DFT results

SiI₃(ads) → SiI₂(ads) + I(ads) on HfSi(210) (Si termination, b < c < a setting); optB88-vdW//rev-vdW-DF2 (remark: the same calculation in rev-vdW-DF2 missed its lab check; an adsorbate has partly split; further bonds break past the saddle); ETS − EIS, with the adsorbed reactant as initial state: 0.01 eV